## clean (111) surface of copper, tetrakis(dimethylamido)hafnium adsorbed on a full inhibitor layer of octylphosphonic acid (bound by OctPO3H2 → PC8H18O3* + ½ H2; 5.4 per nm²), lateral cell area: 1.48 nm²
r2SCAN+rVV10 results
remark: not checked against measurements
E_ads of the molecule (negative = bound): -0.55 eV

## a-HfO2 with a surface OH coverage of 6.7 per nm², reaction [C6H6N]* + ZrCl4 → Cl* + [C6H6N]ZrCl3 at a full inhibitor layer of aniline (bound by aniline + OH* → C6H6N* + H2O; 4.2 per nm²), 10 Pa gas pressure, 1.19 nm² cell
transition-state theory on optB88-vdW//r2SCAN+rVV10 results
remark: not checked against measurements; one patch of a glass that a learned potential made; with estimated vibrations
log k (base 10, k in s⁻¹) for the surface reaction from the adsorbed state at 250 °C: 1.1

## clean (100)-oriented TiN surface, reaction Ru(acac)2(CO)2 → C12H13O6Ru* + H* (by C-H scission, with the H going to the surface's N; Ru(acac)2(CO)2 = bis(acetylacetonato)dicarbonylruthenium) at a full inhibitor layer of butanethiol (bound by BuSH → C4H9S* + ½ H2; 5.6 per nm²), 10 Pa gas pressure, 1.78 nm² cell
transition-state theory on r2SCAN+rVV10 results
remark: not checked against measurements; from a constrained structure, not a true saddle; the final products' energy is unknown; the inhibitors move aside, over an unknown barrier; the reference layer relaxed to a lower form; with estimated vibrations
log10 of the net rate per site in s⁻¹ at 150 °C, ignoring competing reactions: -63.5
log10 of the net rate per site in s⁻¹ at 250 °C, ignoring competing reactions: -52.3
log10 of the net rate per site in s⁻¹ at 350 °C, ignoring competing reactions: -44.7

## clean (0001) surface of ruthenium, reaction HfCp(NMe2)3 → C11H22HfN3* + H* (by C-H scission; HfCp(NMe2)3 = (cyclopentadienyl)tris(dimethylamido)hafnium) at a full inhibitor layer of butyl(dimethylamino)dimethylsilane (bound by SiMe2(nBu)(NMe2) → SiC8H20N* + ½ H2; 1.9 per nm²), less one molecule per cell,, lateral cell area: 1.57 nm²
optB88-vdW//r2SCAN+rVV10 results
remark: not checked against measurements; an unconfirmed saddle; the inhibitors move aside, over an unknown barrier
transition-state energy referenced to the reactants at infinite separation: -1.28 eV
transition-state energy relative to the adsorbed state: 0.46 eV
change in transition-state energy due to the inhibitor (inhibited − uninhibited, most favorable site on each): 0.89 eV

## 2×1 reconstruction of Si(100) with one NH2 and one H coadsorbed on each dimer and NH2 at the same end of every dimer in a row, tricarbonyl(2,3-dimethylbutadiene)ruthenium adsorbed, lateral cell area: 1.18 nm²
r2SCAN+rVV10 results
remark: not checked against measurements
E_ads of the molecule (negative = bound): -0.62 eV

## methylated amorphous SiO2 (a model of SiOCH), with 2.8 Si-CH3 and 1.4 OH per nm², carrying the product of O-H* + Mo(MeCp)(CO)2(NO) → O-Mo(CO)2(NO)* + MeCpH, reaction Mo(CO)2(NO)* + H2 → MoH(CO)2(NO)* + H* (with that H on an atom that held the fragment), 10 Pa gas pressure, 1.45 nm² cell
transition-state theory on r2SCAN+rVV10 results
remark: not checked against measurements; one patch of a glass that a learned potential made; the product can fall back, so it assumes a further step that takes 1 s; the slab may have a lower form; with estimated vibrations
log10 of the net rate per site in s⁻¹ at 150 °C, ignoring competing reactions: -20.2
log10 of the net rate per site in s⁻¹ at 250 °C, ignoring competing reactions: -18.5
log10 of the net rate per site in s⁻¹ at 350 °C, ignoring competing reactions: -17.4
log10 of the net rate per site in s⁻¹ at 450 °C, ignoring competing reactions: -16.6

## amorphous Si3N4 with surface densities of 4.3 NH2 and 4.3 NH per nm², reaction N-H* + HfCl4 → N-HfCl3* + HCl at a full inhibitor layer of (3-aminopropyl)triethoxysilane (bound by APTES → SiC9H22NO3* + H*; 1.7 per nm²), less one molecule per cell,, 10 Pa gas pressure, 1.16 nm² cell
transition-state theory on ωB97M-V//r2SCAN+rVV10 results
remark: not checked against measurements; an unconfirmed saddle; its edge-sharing tetrahedra may be unusually reactive; one patch of a glass that a learned potential made; the separated products may be too high; the slab has a lower form; with estimated vibrations
log10 of the net rate per site in s⁻¹ at 150 °C, ignoring competing reactions: -0.5
log10 of the net rate per site in s⁻¹ at 250 °C, ignoring competing reactions: 2.8
log10 of the net rate per site in s⁻¹ at 350 °C, ignoring competing reactions: 4.0

## bare W(110), reaction C6H6N* + H2O → aniline + OH* at a full inhibitor layer of aniline (bound by aniline → C6H6N* + ½ H2; 2.7 per nm²), 1.48 nm² cell, gas at 10 Pa
transition-state theory on rev-vdW-DF2//r2SCAN+rVV10 results
remark: r2SCAN+rVV10 missed its lab check on layers' densities and losses
Arrhenius activation energy Ea with the adsorbed state as initial state, T = 250 °C: 0.36 eV
log k (base 10, k in s⁻¹) for the surface reaction from the adsorbed state at 250 °C: 7.6
log10 of the reverse rate constant in s⁻¹ at 250 °C: 5.4
Ea,des of the gaseous product at 250 °C (Arrhenius): 2.30 eV
decadic logarithm of the rate constant for release of the gaseous product from the surface in s⁻¹ at 250 °C: -2.3
log10 of the reaction probability at 250 °C: -12.9

## bare amorphous Al2O3, reaction [C6H5N]H* + Ru(EtCp)2 → [C6H5N]Ru(EtCp)* + EtCpH (Ru(EtCp)2 = bis(ethylcyclopentadienyl)ruthenium) at a full inhibitor layer of aniline (bound by aniline → C6H6N* + H*; 2.7 per nm²), 1.11 nm² cell
HSE06-D3(BJ)//r2SCAN+rVV10 results
remark: not checked against measurements; an unconfirmed saddle; one patch of a glass that a learned potential made
transition-state energy referenced to the reactants at infinite separation: 2.64 eV
transition-state energy relative to the adsorbed state: 4.09 eV

## wz-CoO(0001) with 5.7 bridging OH nm⁻², as a model of the native oxide on cobalt, reaction Ru(tmm)(CO)3 → C7H5O3Ru* + H* (by C-H scission, and then H2O leaves to the gas; Ru(tmm)(CO)3 = tricarbonyl(trimethylenemethane)ruthenium) at a full inhibitor layer of (dimethylamino)trimethylsilane (bound by SiMe3(NMe2) + H* → SiC3H9* + C2H7N; 2.8 per nm²), less one molecule per cell,, 10 Pa gas pressure, 1.40 nm² cell
transition-state theory on r2SCAN+rVV10 results
remark: not checked against measurements; with estimated vibrations
Arrhenius activation energy Ea with the adsorbed state as initial state, T = 250 °C: 1.14 eV
log10 of the first-order pre-exponential factor for reaction of the adsorbed species in s⁻¹ at 250 °C: 12.3
log k (base 10, k in s⁻¹) for the surface reaction from the adsorbed state at 250 °C: 1.3
log10 of the reverse rate constant in s⁻¹ at 250 °C: 8.3
Ea,des of the gaseous product at 250 °C (Arrhenius): 0.90 eV
log10 of the pre-exponential factor for product desorption in s⁻¹ at 250 °C: 16.8

## hydroxylated hexagonal La2O3(0001) (10.0 OH/nm²), reaction [C4H9S]* + Ru(tmm)(CO)3 → [C4H9S]Ru(tmm)(CO)2* + CO (Ru(tmm)(CO)3 = tricarbonyl(trimethylenemethane)ruthenium) at a full inhibitor layer of butanethiol (bound by BuSH + OH* → C4H9S* + H2O; 5.8 per nm²), less one molecule per cell,, lateral cell area: 1.20 nm²
r2SCAN+rVV10 results
remark: a spectator ligand has slipped on or left its metal; an unconfirmed saddle; other bonds change too; the slab has a lower form; the surface has many forms, and lower ones may exist
r‡(Ru–S) for the reacting atoms: 2.51 Å
r‡(Ru–C) for the reacting atoms: 2.73 Å

## hydroxyl-covered wurtzite ZnO(0001) (bridging OH coverage 5.6 nm⁻²), reaction O-H* + Hf(NEtMe)4 → O-Hf(NEtMe)3* + HNEtMe (Hf(NEtMe)4 = tetrakis(ethylmethylamido)hafnium), 10 Pa gas pressure, 1.08 nm² cell
transition-state theory on optB88-vdW//r2SCAN+rVV10 results
remark: r2SCAN+rVV10 missed its lab check on sticking probabilities; crowded by its periodic images; includes a rearrangement of the surface; other bonds change too; the polar slab has an unscreened field; with estimated vibrations
log10 of the net rate per site in s⁻¹ at 150 °C, ignoring competing reactions: 4.1
log10 of the net rate per site in s⁻¹ at 250 °C, ignoring competing reactions: 4.1
log10 of the net rate per site in s⁻¹ at 350 °C, ignoring competing reactions: 4.0
log10 of the net rate per site in s⁻¹ at 450 °C, ignoring competing reactions: 4.0

## bare cubic TaN(100), distorted, inhibitor layer of trimethoxy(propyl)silane (bound by Si(nPr)(OMe)3 → SiC6H15O3* + ½ H2), supercell area 1.54 nm², surface density 0.6 molecules per nm²
r2SCAN+rVV10 results
remark: its electronic state is in doubt
covered area fraction (van der Waals spheres): 0.38
largest opening diameter: 7.3 Å
mean height of the topmost atoms of the molecules above the surface: 3.7 Å

## a-MoO3 surface (4.1 OH nm⁻²) representing the native oxide of molybdenum, reaction C2H3O2* + H2O → AcOH + OH* at a full inhibitor layer of acetic acid (bound by AcOH + OH* → C2H3O2* + H2O; 4.1 per nm²), 10 Pa gas pressure, 1.46 nm² cell
transition-state theory on HSE06-D3(BJ)//r2SCAN+rVV10 results
remark: r2SCAN+rVV10 missed its lab check on layers' densities and losses; an upper limit; from a constrained structure, not a true saddle; one patch of a glass that a learned potential made; the loss may only thin the layer; with estimated vibrations
log10 of the net rate per site in s⁻¹ at 150 °C, ignoring competing reactions: 0.1
log10 of the net rate per site in s⁻¹ at 250 °C, ignoring competing reactions: 0.7
log10 of the net rate per site in s⁻¹ at 350 °C, ignoring competing reactions: 1.1
log10 of the net rate per site in s⁻¹ at 450 °C, ignoring competing reactions: 1.5

## clean (111) surface of platinum, reaction Ru(acac)3 → C15H20O6Ru* + H* (by C-H scission; Ru(acac)3 = tris(acetylacetonato)ruthenium), lateral cell area: 1.67 nm²
rev-vdW-DF2//r2SCAN+rVV10 results
remark: not checked against measurements; its electronic state is in doubt
reaction energy with the products still adsorbed, referenced to the separated reactants: -2.40 eV

## clean (001) surface of C54-TiSi2, H2O adsorbed on a full inhibitor layer of trimethoxy(propyl)silane (bound by Si(nPr)(OMe)3 → SiC5H13O2* + CH3O*; 1.3 per nm²), lateral cell area: 1.57 nm²
r2SCAN+rVV10 results
remark: the slab has a lower form
minimum O(molecule)–Ti(surface) distance: 2.23 Å

## clean p(2×2)-reconstructed Si0.5Ge0.5(100) surface with asymmetric dimers, reaction Si3H8 → SiH2(SiH3)* + SiH3*, 10 Pa gas pressure, 1.22 nm² cell
transition-state theory on rev-vdW-DF2//r2SCAN+rVV10 results
remark: this method missed its lab check on sticking probabilities; a higher saddle may lie on the way; a lower path may exist; an unconfirmed saddle; one random arrangement of the alloy; with estimated vibrations
log k (base 10, k in s⁻¹) for the surface reaction from the adsorbed state at 250 °C: 8.7